amorphous In-Ga-Zn oxide (In:Ga:Zn = 1:3:6), Zn atom (bonded to 4 O; to 5 O without the defect; 3.45 Å from the defect) at an O vacancy with one H 3.7 Å away (charge -1; as H on metal; the missing O was bonded to 1 Ga and 3 Zn; the metals nearest to the vacant site are Ga at 1.3 Å, Ga at 1.7 Å, Zn at 2.3 Å, Zn at 3.3 Å and Zn at 3.4 Å)
functional: r²SCAN
remark: such values missed their lab check; a learned potential made the glass; metals trap two of the electrons, and in HSE06 such forms are almost never as stable as charge +1
quadrupole coupling C_Q of ⁶⁷Zn: -15.5 MHz
field-gradient asymmetry η: 0.81

a-In–Ga–Zn–O with cation ratio In:Ga:Zn = 3:1:1, Zn atom (neighbours O at 1.97, 2.00 and 2.01 Å; H at 1.67 Å; nearest metal Zn at 3.29 Å; 1.67 Å from the defect) at an O vacancy holding two H (charge 0; as two H on metals; the missing O was bonded to 3 In and 1 Zn; nearest metals In at 2.1 Å, In at 2.1 Å, Zn at 2.3 Å, In at 2.5 Å and Zn at 2.9 Å)
functional: r²SCAN
remark: such values missed their lab check; a learned potential made the glass
quadrupole coupling C_Q of ⁶⁷Zn: -9.6 MHz
field-gradient asymmetry η: 0.83

a-In-Zn-O (cation ratio In:Zn = 1:2), Zn atom (with a share of the trapped electrons; neighbours O at 1.96, 2.04 and 2.17 Å; nearest metal Zn at 2.48 Å; 4.04 Å from the defect) at interstitial H (charge -1; as a hydroxyl; nearest metals Zn at 2.5 Å, Zn at 2.6 Å, Zn at 2.6 Å, In at 2.7 Å and In at 2.7 Å)
functional: HSE06 on r2SCAN geometries
remark: such values missed their lab check; a learned potential made the glass; it may ionize in a larger cell; metals trap two of the electrons, and in HSE06 such forms are almost never as stable as charge +1; includes a lasting rearrangement of the glass
quadrupole coupling C_Q of ⁶⁷Zn: 24.6 MHz
field-gradient asymmetry η: 0.71

a-In-Zn-O (cation ratio In:Zn = 5:1), Zn atom (bonded to 5 O; 3.38 Å from the defect) at an O vacancy holding one H (charge +1; as H on metal; the missing O was bonded to 4 In; nearest metals In at 2.0 Å, In at 2.3 Å, In at 2.5 Å, In at 2.9 Å and Zn at 3.4 Å)
functional: HSE06 on r2SCAN geometries
remark: such values missed their lab check; a learned potential made the glass
quadrupole coupling C_Q of ⁶⁷Zn: 25.7 MHz

a-In–Ga–Zn–O with cation ratio In:Ga:Zn = 5:1:3, Zn atom (bonded to 5 O; 3.98 Å from the defect) at an O vacancy (charge 0; the missing O was bonded to 2 In and 2 Zn; nearest metals Zn at 1.6 Å, Zn at 1.7 Å, In at 2.0 Å, In at 2.3 Å and Ga at 3.3 Å)
functional: LAK on r2SCAN geometries
remark: such values missed their lab check; a learned potential made the glass; the structure isn't a minimum in HSE06
quadrupole coupling C_Q of ⁶⁷Zn: -20.4 MHz

amorphous In-Ga-Zn oxide (In:Ga:Zn = 4:1:1), Zn atom (bonded to 4 O at 1.97 to 2.06 Å), defect-free, quenched sample 6
functional: r²SCAN
remark: such values missed their lab check; a learned potential made the glass
quadrupole coupling C_Q of ⁶⁷Zn: 16.5 MHz
field-gradient asymmetry η: 0.48

a-Ga-Zn-O (cation ratio Ga:Zn = 1:5), Zn atom (bonded to 5 O; 3.44 Å from the defect) at an O vacancy (charge 0; the missing O was bonded to 1 Ga and 3 Zn; nearest metals Ga at 1.4 Å, Zn at 1.7 Å, Zn at 2.0 Å, Zn at 2.3 Å and Zn at 3.4 Å)
functional: HSE06 on r2SCAN geometries
remark: such values missed their lab check; a learned potential made the glass
quadrupole coupling C_Q of ⁶⁷Zn: -11.7 MHz

a-In-Zn-O (cation ratio In:Zn = 1:3), Zn atom (bonded to 5 O; 3.14 Å from the defect) at an O vacancy holding two H (charge 0; as two H on metals; the missing O was bonded to 1 In and 3 Zn; nearest metals In at 2.0 Å, Zn at 2.1 Å, Zn at 2.1 Å, Zn at 2.3 Å and In at 3.3 Å)
functional: LAK on r2SCAN geometries
remark: such values missed their lab check; a learned potential made the glass; the sign means little, as η is near 1
quadrupole coupling C_Q of ⁶⁷Zn: -11.9 MHz

a-Ga-Zn-O (cation ratio Ga:Zn = 1:2), Zn atom (bonded to 4 O; 3.89 Å from the defect) at an O vacancy holding one H (charge +1; as H on metal; the missing O was bonded to 1 Ga and 3 Zn; nearest metals Ga at 1.7 Å, Zn at 2.2 Å, Zn at 2.3 Å, Zn at 2.6 Å and Zn at 3.4 Å)
functional: LAK on r2SCAN geometries
remark: such values missed their lab check; a learned potential made the glass
quadrupole coupling C_Q of ⁶⁷Zn: 24.0 MHz

a-In-Zn-O (cation ratio In:Zn = 1:1), Zn atom (bonded to 4 O; 3.57 Å from the defect) at an O vacancy holding one H (charge +1; as H on metal; the missing O was bonded to 2 In and 2 Zn; nearest metals Zn at 1.9 Å, In at 2.1 Å, In at 2.2 Å, Zn at 2.3 Å and Zn at 3.0 Å)
functional: LAK on r2SCAN geometries
remark: such values missed their lab check; a learned potential made the glass
quadrupole coupling C_Q of ⁶⁷Zn: 21.6 MHz

amorphous In-Ga-Zn oxide (In:Ga:Zn = 2:1:3), Zn atom (bonded to 4 O; 2.32 Å from the defect) at interstitial H (charge -1; as a hydroxyl; nearest metals Zn at 2.3 Å, In at 2.5 Å, Zn at 2.6 Å, In at 2.8 Å and In at 2.8 Å)
functional: r²SCAN
remark: such values missed their lab check; a learned potential made the glass; it may ionize in a larger cell; metals trap two of the electrons, and in HSE06 such forms are almost never as stable as charge +1
quadrupole coupling C_Q of ⁶⁷Zn: -19.9 MHz
field-gradient asymmetry η: 0.67

amorphous In-Ga-Zn oxide (In:Ga:Zn = 5:1:6), Zn atom (with a share of the trapped electrons; neighbours O at 1.98, 2.00 and 2.00 Å; nearest metal Zn at 2.58 Å; 1.64 Å from the defect) at an O vacancy (charge 0; the missing O was bonded to 4 Zn; nearest metals Zn at 1.6 Å, Zn at 1.6 Å, Zn at 1.7 Å, Zn at 2.1 Å and Ga at 3.5 Å)
functional: r²SCAN
remark: such values missed their lab check; a learned potential made the glass; the sign means little, as η is near 1
quadrupole coupling C_Q of ⁶⁷Zn: -12.6 MHz
field-gradient asymmetry η: 0.92